Computed values

When the reaction Ir(hfac)(CO)2* → Ir(hfac)(CO)* + CO* on Ir(111) precovered with 4.3 C2H5 per nm² (1.61 nm² cell, hfac: hexafluoroacetylacetonate) is calculated with rev-vdW-DF2 (remark: this method missed its lab check on clean surfaces' barriers; any barrier to entering the layer is left out), the TS energy vs. gas-phase reactant is -1.48 eV.
When splitting of HCOOH* into HCO* and OH* on the (10$\bar{1}$5) face of ruthenium with preadsorbed oxygen at 8.9 × 10¹⁴ cm⁻² (1.35 nm² cell) is calculated with rev-vdW-DF2 (remark: this method missed its lab check on clean surfaces' barriers; the barrier may be too high, as the path starts above the reactants' lowest state; the layer rearranges into a higher form than its reference, and a lower one may exist; the search may have missed a lower arrangement of the layer; any barrier to entering the layer is left out), the TS energy vs. gas-phase reactant is 0.30 eV.